First-principles data

1. cristobalite-like GeSe2 in I-42d, vanadium (V, which isn't a vacancy) on Ge's site: r2SCAN+rVV10 minimum V–Se interatomic distance in charge state +1 2.29 Å, magnitude of the V displacement from its lattice site for defect charge +1 0.03 Å, minimum V–Se interatomic distance in charge state 0 2.33 Å, magnitude of the V displacement from its lattice site for defect charge 0 0.02 Å, minimum V–Se interatomic distance in charge state -1 2.40 Å, magnitude of the V displacement from its lattice site for defect charge -1 0.01 Å